| formula | space group | case | method | remark | result |
|---|---|---|---|---|---|
| gallium zinc oxide (amorphous, 1 Ga per 5 Zn) | - | O atom (of a hydroxyl; neighbours Ga at 1.90 Å (which has 4 O), Zn at 2.19 Å (4 O), Zn at 2.41 Å (4 O); H at 0.991 Å; 0.99 Å from the defect) at interstitial H (charge +1; as a hydroxyl; nearest metals Zn at 2.4 Å, Ga at 2.5 Å, Zn at 2.6 Å, Zn at 2.6 Å and Zn at 2.8 Å) | DFT (r2SCAN) | not checked against measurements; a learned potential made the glass; includes a lasting rearrangement of the glass; without the cell's charged background, about 0.2 eV higher per unit of positive charge; with the core hole its sign may differ | O 1s BE shift (initial state only) vs. mean O BE of the defect-free film 1.17 eV; initial-state contribution to the O 1s binding energy shift, referenced to the same atom with no defect present 0.57 eV |
| amorphous Si2N2O with 1.7 NH2, 3.4 OH and 3.4 NH per nm² | - | reaction NH2* + H2S → SH* + NH3 (surface group's replacement), A_cell = 1.18 nm² | r2SCAN+rVV10 | not checked against measurements; its edge-sharing tetrahedra may be unusually reactive; one patch of a glass that a learned potential made | overall reaction energy ΔE (isolated reactants → isolated products) 0.00 eV |
| YF3(010) | - | ligand transfer F* + HCl → Cl* + HF, which hands Cl to a top Y atom (originally bonded to 8 F), 1.66 nm² cell | RPBE//r2SCAN+rVV10 | r2SCAN+rVV10 missed its lab check on barriers; a lower path may exist; a more strongly bound state lies off this path | overall barrier including desorption (largest rise from any state to a later one) 0.56 eV |
| MgO | Fm-3m | B on Mg's site next to N on O's site, charge -2, atom: N with 1 B at 1.34 Å and 5 Mg at 2.07 to 2.18 Å, part of the defect | DFT (r2SCAN) | - | ground-state q_Bader(N) -2.39 e |
| hafnium diboride | P6/mmm | dissolved Na, rich limits from the elemental reference phases or the onset of spontaneous vacancy formation, neglecting secondary compound phases | optB86b-vdW on r2SCAN geometries | the same calculation in r2SCAN missed its lab check; may not be converged with the cell's size; this route is in doubt | Hf-rich equilibrium activation enthalpy of diffusion via V_Hf, with its most stable site as the zero of energy 10.66 eV; equilibrium E_a for Hf-vacancy-assisted diffusion from the ground-state site, B-rich 7.54 eV |
| amorphous In-Ga-Zn oxide (In:Ga:Zn = 2:1:1) | - | O atom (bonded to 1 In, 1 Ga and 1 Zn; 3.95 Å from the defect) at an O vacancy holding one H (charge -1; as H on metal; the missing O was bonded to 1 Ga and 2 Zn; nearest metals Zn at 1.6 Å, Ga at 1.6 Å, Zn at 2.6 Å, Zn at 2.7 Å and Zn at 3.4 Å) | DFT (r2SCAN) | such values missed their lab check; a learned potential made the glass; it may ionize in a larger cell; metals trap two of the electrons, and in HSE06 such forms are almost never as stable as charge +1 | oxygen-17 quadrupolar coupling C_Q 5.11 MHz; quadrupolar asymmetry parameter η_Q 0.25 |
| aqueous half-reaction [Ce(C2H6O7P2)(H2O)7]²⁺ + e⁻ ⇌ [Ce(C2H6O7P2)(H2O)6]⁺ + H2O | - | ligand, in any protonation state: 1-hydroxyethane-1,1-diphosphonate | ωB97M-V/SMD//B3LYP-D4 with 12 explicit outer waters | the method's mean absolute error on like measurements is 0.19 V | standard potential E° vs. SHE 1.96 V |
| interstitial hydrogen near the interface between amorphous ZrO2 and the underlying amorphous Al2O3 | - | on the a-ZrO2 side, 1.9 Å from interface 2, bonds: 1 O at charge +1, 2 Zr at charge -1 | hybrid DFT (HSE06) | one site in one model | total spin magnetic moment (q = -1) 0.00 Bohr magnetons; length of the shortest bond formed by the H atom, with Zr, charge state -1 1.980 Å; q_IAO(H), charge state -1 -0.28 e |
| the reaction Me-amd* → CH3NC(CH3)NCH2* + H* on Al/Ru-terminated RuAl(110) | - | Me-amd: N,N'-dimethylacetamidinate | optB88-vdW//rev-vdW-DF2 | the same calculation in rev-vdW-DF2 missed its lab check | reaction barrier measured from the adsorbed reactant 0.58 eV |
| bare Pt(111) | - | ordered monolayer of the alcohol C18H38O (R-OH → RO* + ½ H2, R = octadecyl), 5 molecules per nm², 1 per cell | optB88-vdW on rev-vdW-DF2 geometries | not checked against measurements; noisy by about 0.05 eV | Φ_bare 5.99 eV |
| amorphous In-Zn oxide (In:Zn = 1:5) | - | Zn atom (with a share of the trapped electrons; neighbours O at 1.98, 2.06 and 2.09 Å; nearest metal Zn at 2.60 Å; 1.67 Å from the defect) at an O vacancy (charge 0; the missing O was bonded to 1 In and 3 Zn; nearest metals Zn at 1.7 Å, Zn at 1.7 Å, Zn at 1.7 Å, In at 2.5 Å and In at 3.4 Å) | HSE06 on r2SCAN geometries | such values missed their lab check; a learned potential made the glass | QCC C_Q for Zn-67 15.7 MHz; quadrupolar asymmetry parameter η_Q 0.59 |
| monoclinic hafnium oxide | - | Sc_Hf–W_Hf complex, charge +2, spin 1/2, about C1 symmetry, nucleus: O with 3 Hf at 2.04 to 2.18 Å, 2.74 Å from the atom with the most spin | PBEsol on HSE06 geometries | - | ¹⁷O isotropic hyperfine coupling constant -5.88 MHz; uniaxial hyperfine constant b of the oxygen-17 nucleus (A∥ = a + 2b) -12.6 MHz; Voronoi spin population of the atom 0.081 electrons |